DFT results

| Compound | Space group | Functional | Bulk modulus K [GPa] | experiment |
|---|---|---|---|---|
| CaSi2O5 | P-1 | r2SCAN | 136 | CaSi2O5 (titanite structure, A2/a, C2/c): bulk modulus 178.2 GPa (isothermal, high-pressure phase, K' fixed at 4, high-pressure X-ray diffraction) |
| Fe<sub>6</sub>CoSi | R-3m | r2SCAN | 183 | - |